Mg2 Te7 Zn5 in Imm2, neutral Mg-on-Te antisite (site 4 of 4), cell size N_atoms = 28
functional: DSH
theoretical widest gap near the Fermi level: 1.331 eV
theoretical gap between filled and empty levels: 1.331 eV

Ac1 Li2 Na1 P2 in P-3m1, neutral Li-on-Na antisite, cell size N_atoms = 54
functional: HSE06 hybrid DFT
theoretical widest gap near the Fermi level: 1.473 eV
theoretical gap between filled and empty levels: 1.473 eV